crystal, system, theory, remark, result
porous OSG (SiCOH) network of composition Si27C18O45H54 with three Si atoms for every two methyl groups, "reaction Si-CH3 + HBr → Si-Br + CH4 of one molecule with one Si-CH3 bond, at one 1.84 Å bond picked for a low transition state, with the attacked Si bonded to 3 O and 1 C, and the leaving C to 3 H and 1 Si at angles of 111°, 111° and 111° to the bond, at the transition state", r²SCAN+rVV10, the glass is a bond-switching model, imaginary wavenumber ν̃‡ with the spectator glass atoms fixed 160 1/cm; d(Si–C) between the attacked and leaving atoms 2.34 Å; d(Si–Br) between the attacked atom and the Br from the molecule 3.00 Å; interatomic distance between the reacting molecule's Br and the migrating H 2.16 Å; distance d(C–H) between the leaving and transferred atoms 1.17 Å
CaMgSi2O6 in the amorphous state, "reaction Ca-O + NH3 → Ca-NH2 + H-O of one molecule with one Ca-O bond, at one 2.38 Å bond picked for a low transition state, with the attacked Ca bonded to 5 O, and the leaving O to 1 Si and 3 Ca at angles of 112°, 118° and 136° to the bond, at the transition state", r²SCAN+rVV10, a learned potential made the glass; other bonds change too, imaginary wavenumber ν̃‡ with the spectator glass atoms fixed 393 1/cm; d(Ca–O) between the attacked and leaving atoms 3.54 Å; d(Ca–N) between the attacked atom and the N from the molecule 2.30 Å; interatomic distance between the reacting molecule's N and the migrating H 2.18 Å; distance d(O–H) between the leaving and transferred atoms 0.97 Å
GeSe in the amorphous state, "reaction Ge-Ge + H2O → Ge-OH + H-Ge of one molecule with one Ge-Ge bond, at one 2.5 Å bond picked as typical, with the attacked Ge bonded to 2 Se and 2 Ge, and the leaving Ge to 2 Se and 2 Ge at angles of 92°, 99° and 144° to the bond, at the transition state", r²SCAN+rVV10, a learned potential made the glass, imaginary wavenumber ν̃‡ with the spectator glass atoms fixed 910 1/cm; attacked germanium to leaving germanium distance 3.60 Å; d(Ge–O) between the attacked atom and the O from the molecule 1.87 Å; interatomic distance between the reacting molecule's O and the migrating H 1.35 Å; distance d(Ge–H) between the leaving and transferred atoms 1.65 Å
"phosphosilicate glass (P/Si molar ratio 0.125, simulated as Si32P4O74)", "reaction P-O + CH3OH → P-OCH3 + H-O of one molecule with one P-O bond, at one 1.59 Å bond picked for a low transition state, with the attacked P bonded to 4 O, and the leaving O to 1 P and 1 Si at an angle of 136° to the bond, at the transition state", r²SCAN+rVV10, the glass is a bond-switching model; the highest of 2 saddles; the H passes by way of another atom; a higher saddle may lie on the way, imaginary wavenumber ν̃‡ with the spectator glass atoms fixed 1057 1/cm; d(P–O) between the attacked and leaving atoms 1.65 Å; d(P–O) between the attacked atom and the O from the molecule 1.92 Å; interatomic distance between the reacting molecule's O and the migrating H 1.28 Å; distance d(O–H) between the leaving and transferred atoms 3.27 Å